With harmonic transition-state theory on r²SCAN+rVV10//rev-vdW-DF2, we obtain for the reaction CH3CH2I* → CH2CH2I* + H* on Ru(0001) precovered with 4.9 C2H5 per nm² (1.02 nm² cell) (remark: the same calculation in rev-vdW-DF2 missed its lab check on clean surfaces' barriers; the layer has a lower arrangement that the search missed; the barrier may be too high, as the path starts above the reactants' lowest state; the search may have missed a lower arrangement of the layer) a 200 °C forward rate constant, log10(k/s⁻¹) of 1.4, a 300 °C forward rate constant, log10(k/s⁻¹) of 3.3 and a 400 °C forward rate constant, log10(k/s⁻¹) of 4.6.